Calculated properties

O₄SiZr [#141], V_O–V_O pair, charge +1, spin 1/2, about C2v symmetry, nucleus: Zr with 6 O at 2.11 to 2.23 Å, 2.95 Å from the atom with the most spin
functional: r2SCAN on HSE06 geometries
remark: not checked against measurements
quadrupole coupling eQVzz/h of ⁹¹Zr: -40.3 MHz

F on O's site in amorphous InGaZnO4 (cooled at 270 K/ps), mean over sites
functional: HSE06 (relaxed in HSE06)
remark: a learned potential made the glass; not checked against measurements; the sites that gave a value needn't be typical
Fermi level, counted upwards from the conduction band minimum, at which the ion takes two electrons and parts into a neutral O vacancy and a distant ion (charge +1): 0.48 eV

amorphous oxide of Ga and Zn in the atomic ratio 1:5, O atom (bonded to 4 Zn; 3.72 Å from the defect) at an O vacancy (charge 0; the missing O was bonded to 1 Ga and 2 Zn; nearest metals Ga at 1.5 Å, Zn at 1.5 Å, Zn at 2.2 Å, Zn at 3.2 Å and Zn at 3.6 Å)
functional: LAK on r2SCAN geometries
remark: such values missed their lab check; a learned potential made the glass
quadrupole coupling C_Q of ¹⁷O: 1.73 MHz

hydroxylated anatase TiO2(001), with 4.7 terminal OH per nm², C atom (bonded to 3 H and In; one of 3 alike) of intact adsorbed InMe3, coverage 0.78 per nm²
functional: r2SCAN ΔSCF on r2SCAN+rVV10 geometries
remark: its lab check passed, but had no case like this; the real surface's full reconstruction is left out
core-level C 1s binding energy (from the vacuum level of the adsorbate-free surface, calibrated to one measured line): 288.50 eV

monoclinic ZrO2 [P21/c], interstitial O, net spin 1 μB at charge +1 and 0 μB at charge 0
functional: DD-r2SCAN
remark: one charge is never the lowest (negative U); one vibration describes it poorly; the host also self-traps holes; from an extrapolated curve; such barriers missed their lab check, and real ones can be far lower
classical capture barrier from the configuration-coordinate curves (hole capture at charge 0): 0.00 eV
Marcus capture barrier (hole capture at charge 0): 0.01 eV

Al3Ir [P63/mmc], free-standing 1.07 nm thick (11-20) film, 5 atomic layers
functional: PBEsol on rescaled r2SCAN geometries
remark: not checked against measurements
excess energy over the bulk crystal (0 K): 0.252 eV/atom
excess energy per nominal surface area (0 K): 1.41 J/m²

rhombohedral AlLaO₃ [#167], Taᵢ
functional: DD-RSH-CAM
remark: a lower state may be missing; the guest may have taken a host atom's site; spin-orbit coupling matters here, and is left out; less sure for a partly filled d or f shell; r2SCAN misplaces the host's 4f levels; an unsure finite-size correction; the host's gap may be too wide; this method missed its lab check
transition level above valence band (+5/+4): 4.01 eV
transition level below conduction band (+5/+4): 2.41 eV

initially bare monoclinic WO3(001), after replacing 2.8 O per nm² by S, 1.08 nm² cell
functional: rev-vdW-DF2//r2SCAN+rVV10
shift of the vacuum level from the unmodified surface (against the potential deep in the slab): -0.65 eV